Compound; Method; Remark; Schottky barrier to the conduction band [eV]; Schottky barrier to the valence band [eV]
Ho on a CdTe(001) substrate; r2SCAN with HSE06 band edges; "this method failed a lab check: a barrier's change between two contacts on one III–V crystal; this method failed a lab check: a barrier's change between two nitrides or other such compounds on Si or Ge; 4f levels left out"; -0.192; 1.43